Calculated properties

thermal ALD of IrAl on Al/Ir-terminated IrAl(110) from Ir(acac)(CO)2, then Al(N(CH3)2)3, then H2, doses: 10 Pa for 2 s then 100 Pa for 10 s then 100 Pa for 10 s, with 5 s purges, acac: acetylacetonate; a mean-field microkinetic model on rev-vdW-DF2 (worse than guessing on published processes) (remark: this model missed its lab check; growth from the precursor alone may be false; the model has no sink for the precursor's carbon, so any that stays limits growth; self-limited growth, with solid Al2O3 favoured; the cycles swing, perhaps falsely, and their mean is taken); net growth per cycle of aluminum at a deposition temperature of 300 °C: 0.26 atoms/nm²; net growth per cycle of iridium at a deposition temperature of 300 °C: 0.26 atoms/nm²
a-Ga-Zn-O (cation ratio Ga:Zn = 2:1), O atom (neighbours Zn at 1.88 Å (which has 4 O), Zn at 1.91 Å (4 O), Zn at 1.95 Å (5 O); 2.32 Å from the defect) at an O vacancy (charge 0; the missing O was bonded to 2 Ga and 2 Zn; nearest metals Ga at 1.4 Å, Ga at 1.6 Å, Zn at 2.1 Å, Zn at 2.6 Å and Ga at 3.4 Å), broadening of 1 eV, energy axis shifted so the ZnO peak matches experiment; r2SCAN with half a core hole (remark: not checked against measurements; a learned potential made the glass); absolute height of the 1st of 4 peaks in the oxygen K-edge absorption spectrum: 1.22 Mb; O K-edge XANES peak height (absolute cross section, 2nd of 4 peaks): 0.62 Mb; O K-edge XANES peak cross-section (peak 3 of 4): 0.64 Mb; cross section at the 4th of 4 maxima in the O K-edge XANES: 0.56 Mb
the gas-phase dissociative ionization e⁻ + YH(NEtMe)2 → Y(NEtMe)2 + H⁺ + 2 e⁻; PBE0-D3(BJ)//ωB97X-D3(BJ) (remark: not checked against measurements); thermodynamic threshold (T = 0 K): 16.56 eV
HZO (HfZrO4) (space group Pc), Ta-Mg pair (Ta_{Hf}–Mg_{Hf}), polar orthorhombic phase, Hf and Zr in alternate (001) planes, charge -2, spin 1/2, about C1 symmetry, nucleus: Ta with 7 O at 2.01 to 2.31 Å, part of the defect and with the most spin; DD-PBE0 on HSE06 geometries (remark: transition-metal guests' couplings missed their lab check; much of the isotropic part may be the PAW potential's error; the PAW potential made test molecules' isotropic parts too large; the orbital term is left out, and may be large; the isotropic part lacks core polarization); isotropic hyperfine interaction parameter for tantalum-181: -530 MHz
aqueous-phase acidic Si–Cl hydrolysis with H3O⁺ in a Si(SiH3)3–Cl cluster representing silicon after halogen etching, cluster-continuum, 1 added explicit waters, etchant at 1 M, direct pathway without adduct intermediate; ωB97M-V/C-PCM//B3LYP-D4 (remark: this method missed its lab check; a structure keeps a stray imaginary mode; with so few waters the separated reactants lie too high, so the etchant seems too reactive); Gibbs free energy change from the separated reactants to the product complex at 25 °C: 79.5 kJ/mol
reaction Mo(CH2CHCH2)Cp(CO)2* → Mo(CH2CCH2)Cp(CO)2* + H* on Mo(321) precovered with 1.8 (Cp) per nm², slab cell with a surface area of 1.67 nm²; harmonic transition-state theory on RPBE//rev-vdW-DF2 (remark: an adsorbate's ring lies on the surface, and has nearly left its metal; it may split as it lands; may be too fast, as any rise to the separated fragments isn't counted); log10(k1/s⁻¹), forward step, T = 200 °C: 3.8; log10(k1/s⁻¹), forward step, T = 300 °C: 5.5; log10(k1/s⁻¹), forward step, T = 400 °C: 6.8
cubic yttrium oxide, O self-interstitial, total spin moment of 0 μB in the 0 charge state and 1 μB in the -1 charge state, with a metastable structure in the 0 charge state; HSE (remark: a lower electronic state was found; one charge is never the lowest (negative U); such values missed their lab check); lattice relaxation energy in charge state 0, starting from the relaxed structure of charge state -1: 2.84 eV
gaseous TeCl2, name: tellurium dichloride; G0W0@ωB97X-D3(BJ)//ωB97X-D3(BJ) (remark: not checked against measurements); EB of occupied level 8 (numbered from the HOMO, degenerate levels grouped): 25.2 eV; EB of occupied level 9 (numbered from the HOMO, degenerate levels grouped): 26.1 eV
O interstitial defect in amorphous InGaZnO4, cooling rate = 3 K/ps; HSE06 (relaxed in HSE06) (remark: a learned potential made the glass; not checked against measurements; it may sooner change its charge at most sites; a lower hop is often missed); standard deviation over sites of the lowest single-hop barrier (charge 0, the O-O bond passes to another pair of O): 0.26 eV
hafnon (hafnium silicate), Zr atom occupying a Si lattice site; DD-RSH-CAM (remark: less sure for a partly filled d or f shell; the carriers may be the host's own; a charge may not be stable); (4+/3+) defect level above the top of the valence band: 1.75 eV; (4+/3+) defect level below the bottom of the conduction band: 7.15 eV; (2-/4-) defect level above the top of the valence band: 8.09 eV; (2-/4-) defect level below the bottom of the conduction band: 0.81 eV
aqueous conversion of [Ce(C2O4)(H2O)7]⁺ (capped square antiprismatic, doublet, ligand bound by 2 carboxyl O) to [Ce(C2O4)(H2O)6]⁺ (square antiprismatic, doublet, ligand bound by 2 carboxyl O), balanced by liquid water; ligand, in any protonation state: oxalate; ωB97M-V/SMD//B3LYP-D4 with 12 explicit outer waters and a learned potential's vibrations (remark: not checked against measurements; unsure by about 10 kJ/mol); standard Gibbs free energy change at 25 °C: 9.0 kJ/mol
initially bare Ge(100), with buckled dimers (p(2×2)), then modified (added HF: 3.1 per nm²), recoil ejection of F from the surface, kick along the outward normal to the F atom, which has 1 F-Ge bond to the surface and is outermost, 1.28 nm² cell at 0 K; r2SCAN+rVV10 on r2SCAN geometries (remark: the same calculation in r2SCAN missed its lab check on differences between elements' cohesive energies); vertical dissociation energy for removing a neutral fluorine atom at fixed geometry: 4.86 eV
LuAlSi (space group Cmcm); r²SCAN (remark: not checked against measurements); Si s contribution to the projected density of states at the Fermi level: 3 %; Si p contribution to the projected density of states at the Fermi level: 26 %; Si d-orbital share of the PDOS at EF: 1 %
am-HfO2 with a surface F concentration of 6.7 at./nm², Ta atom (bonded to 5 Cl, and to F of the surface) of intact adsorbed TaCl5, adsorbate coverage of 0.84 per nm²; r2SCAN on r2SCAN+rVV10 geometries (remark: one small patch, and a learned potential made the glass; the surface is metastable, as it has a lower form); Bader atomic charge q(Ta) in the electronic ground state: 2.60 e
HCO(ads) on Ir(111) at a preadsorbed hfac coverage of 1.9 nm⁻², 1.61 nm² cell, hfac: hexafluoroacetylacetonate; r2SCAN+rVV10//rev-vdW-DF2 (remark: the same calculation in rev-vdW-DF2 missed its lab check on clean surfaces); formation energy E_f with respect to gaseous CH4, H2O and H2: 1.25 eV
amorphous multicomponent oxide with In, Ga and Zn cations in a mole ratio of 1:4:1, Ga atom (bonded to 4 O; 3.92 Å from the defect) at an O vacancy holding one H (charge +1; as H on metal; the missing O was bonded to 2 Ga and 1 Zn; nearest metals Ga at 1.9 Å, Ga at 1.9 Å, Zn at 2.3 Å, Zn at 3.6 Å and Zn at 3.7 Å); r²SCAN (remark: not checked against measurements; a learned potential made the glass; without the cell's charged background, about 0.2 eV higher per unit of positive charge; with the core hole its sign may differ); initial-state ΔBE(Ga 1s) vs. the Ga mean in the defect-free film: -0.18 eV; defect-induced initial-state shift in the Ga 1s binding energy of the same atom: 0.10 eV
non-polar Pbcn phase of HfO2 with 6.25% of the cations replaced by Sc and 1.56% of the O sites vacant for charge compensation, -2% biaxial strain relative to the polar phase's (001) plane, lowest-energy orientation for this phase, one Hf30Sc2O63 SQS cell; HSE06 on r2SCAN+rVV10 geometries (remark: not checked against measurements); energy relative to the polar orthorhombic Pca2_1 film: -19.8 meV per formula unit
Si on Al's site near the interface of Al2O3 on Si(001), interface no. 2, lower (001) face of Si/amorphous Al2O3, 1.6 Å from the interface into the Al2O3, site coordinated by 4 O; HSE (remark: one site in one model); net magnetic moment (spin only) in charge state -1: 0.00 μB; minimum bond length at the Si atom (Si–O bond), charge state -1: 1.590 Å; IAO atomic charge of Si for the defect in charge state -1: 1.42 e
ruthenium aluminide (RuAl) (space group Pm-3m), N adatom on the (110) surface, unreconstructed vicinal (5 4 -1) surface, steps along [1-11], terrace width 10.9 Å, one N per 10.3 Å of step length, N at a step site, bound to 1 step-edge Ru; GGA-PBEsol (remark: not checked against measurements; on a coarse k-mesh; may be a saddle); energy relative to the most stable step site: 1.50 eV
SiH2Cl2 adsorbed on Ru/Si-terminated CsCl-type RuSi(110) precovered with 12.3 O per nm², 0.97 nm² cell; rev-vdW-DF2 (remark: the surface itself rearranges; it may split as it lands; the layer has a lower arrangement that the search missed; the search may have missed a lower arrangement of the layer; may include a further rebuilding of the surface); adsorbate net charge from Bader charge analysis: 0.01 e; ΔΦ (after minus before adsorption): -0.11 eV; highest harmonic vibrational frequency of the adsorbate: 2222 cm-1
alpha-cristobalite SiO2 (101) surface carrying 4.9 × 10¹⁴ single silanols/cm², band of the O-H stretch of hydrogen-bonded OH bonded to Si (one mode per cell) at the reacting site before the step Zn-O-H* + HfCl4 → Zn-O-HfCl3* + HCl (earlier: ZnMe2 binds at O-H and loses Me as CH4, then H2O replaces the grafted group's Me with OH, releasing CH4), 1.6 nm² per periodic cell; r2SCAN+rVV10 (remark: not checked against measurements); integrated IR absorption intensity per cell, polarised along the surface normal: 320 km/mol
Zn4SeS3 (space group P-43m), Ir atom occupying a Zn lattice site, ordered alloy, chemical potentials referenced to the elemental phases; rev-vdW-DF2 with HSE06 band edges (remark: not checked against measurements); defect formation energy E^f for a mid-gap Fermi level: 3.86 eV; ground-state defect charge for EF − EV = Eg/2: 0.00 e
(0001) face of β-Si3N4 bearing 6.0 NH2 and 6.0 NH per 100 Å², reaction N-H* + SiBr4 → N-SiBr3* + HBr (first ligand exchange), A_cell = 1.50 nm²; HSE06-D3(BJ)//r2SCAN+rVV10 with a ωB97M-V cluster correction (remark: not checked against measurements; includes a rearrangement after desorption); gaseous product desorption energy: -0.06 eV
the aqueous cleavage of the Si-O bond of Si(CH3)2(OH)-OSiH3 (a cluster model of a low-k organosilicate) by H2PO4⁻, 3 further explicit waters, etchant at 1 mol/L, an alternative to the lowest path found, direct path with no adduct; ωB97M-V/C-PCM//B3LYP-D4 (remark: this method missed its lab check); Gibbs free energy barrier at 25 °C (largest rise from the reactants or any preceding minimum): 91.5 kJ/mol